Simulation summary

## YIrB (Pnma)
r2SCAN results
elastic shear modulus: 54 GPa
Young modulus: 136 GPa